When MoSi2-type OsAl2(001)/6H SiC(10-10) is calculated with r2SCAN+rVV10, the work of separation is 3.30 J/m2, the shortest film–substrate distance is 1.99 Å and the interface dipole Δ is -1.24 eV. When orthorhombic Hf3AlN(001)/rhombohedral RbSmSe2(10-14), fit 2 is calculated with r2SCAN+rVV10 (remark: this method failed a lab check: work of separation), the work of separation is 1.11 J/m2. When bcc Na(100)/cubic HfN(100) is calculated with r2SCAN+rVV10, the work of separation is 0.678 J/m2, the shortest film–substrate distance is 2.51 Å and the contact potential difference is 0.539 eV. We ran r2SCAN+rVV10 on Cmcm TlI(010) on P63/mmc MoTe2(0001) and found that its work of separation is 0.294 J/m2, its shortest film–substrate distance is 3.64 Å and its interface dipole Δ is 0.0502 eV. We ran r2SCAN+rVV10 on tetragonal Ba2HfS4(101)/rhombohedral Ca2PI(0001) and found that its work of separation is 0.459 J/m2, its shortest film–substrate distance is 2.85 Å and its interface dipole Δ is -0.701 eV. We ran r2SCAN+rVV10 on orthorhombic NaAlF4(010)/cubic ScNiBi(110) and found that its work of separation is 0.344 J/m2, its shortest film–substrate distance is 2.44 Å and its interface dipole Δ is -1.91 eV. We ran r2SCAN+rVV10 on P41212 TeO2(110) on I-42d CuInS2(101) and found that its work of separation is 0.629 J/m2, its shortest film–substrate distance is 2.11 Å and its interface dipole Δ is -0.642 eV. When hexagonal SrCuAs(10-10)/cubic BaSnO3(100) is calculated with r2SCAN+rVV10, the work of separation is 1.40 J/m2, the shortest film–substrate distance is 2.14 Å and the interface dipole Δ is 0.0138 eV. When zinc-blende AlSb(110)/monoclinic As2Te3(201) is calculated with r2SCAN+rVV10, the work of separation is 0.317 J/m2, the shortest film–substrate distance is 2.71 Å and the interface dipole Δ is 0.348 eV. When half-Heusler TaRuSb(110)/tetragonal CdGeAs2(101) is calculated with r2SCAN+rVV10, the work of separation is 1.57 J/m2, the shortest film–substrate distance is 2.53 Å and the interface dipole Δ is -0.277 eV. We ran r2SCAN+rVV10 on I-42d AgAlTe2(101) on P63/m Sr3GaN3(10-11) and found that its work of separation is 1.20 J/m2, its shortest film–substrate distance is 1.76 Å and its interface dipole Δ is 2.60 eV. When rhombohedral RbPrSe2(10-14)/orthorhombic Ca2Si(100) is calculated with r2SCAN+rVV10, the work of separation is 0.917 J/m2, the shortest film–substrate distance is 2.76 Å and the interface dipole Δ is 0.293 eV. We ran r2SCAN+rVV10 on hexagonal Zr3Al3C5(0001)/orthorhombic BaSiO3(001) (remark: this method failed a lab check: work of separation) and found that its work of separation is 1.03 J/m2. We ran r2SCAN+rVV10 on bcc K(110)/TiO2(110) [P4_2/mnm] (remark: this method failed a lab check: work of separation) and found that its work of separation is 1.10 J/m2. We ran r2SCAN+rVV10 on P42/mnm MgH2(100) on Fm-3m GeTe(100) and found that its work of separation is 0.303 J/m2, its shortest film–substrate distance is 1.72 Å and its interface dipole Δ is -0.339 eV. We ran r2SCAN+rVV10 on orthorhombic LaFeO3(100)/cubic SrTiO3(110) and found that its work of separation is 2.90 J/m2, its shortest film–substrate distance is 1.91 Å and its interface dipole Δ is 0.132 eV. When Cu(001) bonded to ZnO(11−20) (wurtzite type) is calculated with r2SCAN+rVV10 (remark: this method failed a lab check: a work of adhesion's change between two substrates), the work of separation is 1.51 J/m2, the adhesion work (no more than twice the surface energy of the metal) is 1.51 J/m2 and the contact angle θ is 105 deg. We ran r2SCAN+rVV10 on orthorhombic Pd3Te2(110)/antifluorite Ir2P(111) and found that its work of separation is 2.51 J/m2, its shortest film–substrate distance is 2.43 Å and its contact potential difference is -0.108 eV. When orthorhombic Ca2Sn(001)/cubic ZnS(100) is calculated with r2SCAN+rVV10, the work of separation is 1.68 J/m2, the shortest film–substrate distance is 2.58 Å and the interface dipole Δ is -2.87 eV. We ran r2SCAN+rVV10 on Pmn21 Cu2CdGeS4(010) on R-3m Sb2Te3(0001) and found that its work of separation is 0.275 J/m2, its shortest film–substrate distance is 3.49 Å and its interface dipole Δ is 0.0485 eV. When CsCl-type NdHg(110)/orthorhombic TiSi(001) is calculated with r2SCAN+rVV10, the work of separation is 2.14 J/m2, the shortest film–substrate distance is 2.73 Å and the contact potential difference is -0.544 eV. We ran r2SCAN+rVV10 on hexagonal Mo2GaC(10-10)/cubic CaTe(100) (remark: this method failed a lab check: work of separation) and found that its work of separation is 0.574 J/m2. When B2 TiRe(100)/orthorhombic AuSn4(010) is calculated with r2SCAN+rVV10, the work of separation is 3.45 J/m2, the shortest film–substrate distance is 2.75 Å and the contact potential difference is 0.498 eV. When cubic TaN(100)/monoclinic CuAl(001) is calculated with r2SCAN+rVV10, the work of separation is 2.33 J/m2, the shortest film–substrate distance is 1.91 Å and the contact potential difference is -0.708 eV. We ran r2SCAN+rVV10 on P-6m2 TaN(11-20) on R-3 ZnGeO3(0001) (remark: this method failed a lab check: work of separation) and found that its work of separation is 1.85 J/m2. When tetragonal CuAl2(110)/trigonal PtSe2(0001) is calculated with r2SCAN+rVV10, the work of separation is 0.751 J/m2, the shortest film–substrate distance is 2.45 Å and the contact potential difference is -0.368 eV. We ran r2SCAN+rVV10 on C15 PrMg2(110)/bcc Li(110) and found that its work of separation is 1.40 J/m2, its shortest film–substrate distance is 3.01 Å and its contact potential difference is 0.00761 eV. We ran r2SCAN+rVV10 on hexagonal WS2(0001)/tetragonal SmSF(001) and found that its work of separation is 0.289 J/m2, its shortest film–substrate distance is 3.44 Å and its interface dipole Δ is -0.121 eV. We ran r2SCAN+rVV10 on bcc Nb(111)/hexagonal BaAgSb(0001), fit 2 (remark: this method failed a lab check: work of separation) and found that its work of separation is 1.62 J/m2. When tetragonal Ba2SnO4(001)/cubic PbS(100) is calculated with r2SCAN+rVV10, the work of separation is 0.883 J/m2, the shortest film–substrate distance is 2.69 Å and the interface dipole Δ is -2.06 eV. We ran r2SCAN+rVV10 on monoclinic Ti8Se3(20-1)/fcc Au(110) and found that its work of separation is 3.97 J/m2, its shortest film–substrate distance is 2.61 Å and its contact potential difference is -1.53 eV. When Ir(111) bonded to Nb2O5(110) (B-type pentoxide type) is calculated with r2SCAN+rVV10 (remark: this method failed a lab check: a work of adhesion's change between two substrates), the work of separation is 1.28 J/m2, the adhesion work (no more than twice the surface energy of the metal) is 1.28 J/m2 and the contact angle θ is 124 deg.